DFT results

At the r²SCAN+rVV10 on rescaled rev-vdW-DF2 geometries level, the Zn_Ta defect 1.2 Å beneath the Si-terminated (10-12) surface of TaSi2 (remark: the same calculation in rev-vdW-DF2 missed its lab check on pure metals) shows a substitution energy of Zn for Ta relative to bulk Zn and bulk Ta of 2.00 eV and a segregation energy ΔE_seg referenced to a like site 4.2 Å beneath the surface (negative values favour this site) of -1.96 eV.
According to RPBE on rescaled rev-vdW-DF2 geometries, a substitutional Ti impurity at a lattice site 1.2 Å beneath the (110) surface of Cu (remark: the same calculation in rev-vdW-DF2 missed its lab check on pure metals) has a substitution energy of Ti for Cu relative to bulk Ti and bulk Cu of 0.21 eV and a segregation energy ΔE_seg referenced to a like site 3.7 Å beneath the surface (negative values favour this site) of -0.05 eV.
At the BEEF-vdW on rescaled rev-vdW-DF2 geometries level, substitutional B at the Cu site 1.0 Å below the Al-terminated θ-CuAl2(001) surface (remark: the same calculation in rev-vdW-DF2 missed its lab check on pure metals) shows an energy change on replacing one copper atom with boron drawn from gaseous BH3 less 3/2 H2, the removed atom going to solid copper of 0.12 eV and a segregation energy ΔE_seg referenced to a like site 3.5 Å beneath the surface (negative values favour this site) of -0.44 eV.
According to r²SCAN+rVV10 on rescaled rev-vdW-DF2 geometries, Pt in place of one Mo atom 1.4 Å below the Mo(100) surface (remark: the same calculation in rev-vdW-DF2 missed its lab check on pure metals) has a substitution energy of Pt for Mo relative to bulk Pt and bulk Mo of 0.10 eV and a segregation energy ΔE_seg referenced to a like site 4.6 Å beneath the surface (negative values favour this site) of -0.07 eV.